Formula; Space group; Method; Result
AlTaO4; Pnc2; r2SCAN; "elastic constant (C44) 86.5 GPa; elastic constant (C55) 78.7 GPa; elastic constant (C66) 123 GPa"
SrSe2O5; P-1; r2SCAN; "elastic constant (C24) 2.0 GPa; elastic constant (C25) -1.0 GPa; elastic constant (C26) 2.1 GPa; elastic constant (C34) -2.6 GPa; elastic constant (C35) -5.1 GPa; elastic constant (C36) -1.5 GPa"